TaRh2Zn (I4/mmm) was studied in WC (remark: doubtful: it includes the strain energy of another functional's geometry), where its enthalpy of formation equals -0.63 eV per atom.
Ca₂Ni₂GaC (100) (Immm) (film 8.0 angstroms in thickness) was studied in r²SCAN+rVV10, where its calculated energy band gap equals 0.00 eV.
Ag substituting for Pd (12-fold site) in SrPd3Si (C2/m) (1 in 18) was studied in GGA-PBEsol, where its ΔE_sub equals 0.87 eV.
HfTiNb₂Co₂Si₄ (Cm) was studied in BEEF-vdW, where its enthalpy of formation equals -0.73 eV per atom.